| crystal | space group | functional | result |
|---|---|---|---|
| MnSO$_3$·3H$_2$O | P2$_1$2$_1$2$_1$ | r2SCAN+U+rVV10 | average partial charge on manganese by Bader partitioning 1.61 e; average partial charge on hydrogen by Bader partitioning 0.64 e; average partial charge on sulfur by Bader partitioning 2.59 e; average partial charge on oxygen by Bader partitioning -1.34 e |
| Sr$_2$Pt$_4$AgIn$_3$ | P-4m2 | r²SCAN | average partial charge on strontium by Bader partitioning 1.43 e; average partial charge on platinum by Bader partitioning -1.07 e; average partial charge on silver by Bader partitioning -0.11 e; average partial charge on indium by Bader partitioning 0.51 e |